Calculated properties

Calculations on a surface Rh atom (bonded to 9 Rh, and to Al of the adsorbate; level with the adsorbate-free surface's top heavy atom) beside intact adsorbed AlHMe2 on bare Rh(111) (coverage 1.01 per nm²) with RPBE ΔSCF on r²SCAN+rVV10 geometries (remark: its lab check passed, but had no case like this; at best metastable, as a reacted form is lower) yield a Rh 3d5/2 core-level binding energy (CLBE, Fermi-level reference, aligned to one measured peak) of 306.80 eV and a Rh 3d5/2 core-level shift with respect to the substrate line of -0.42 eV.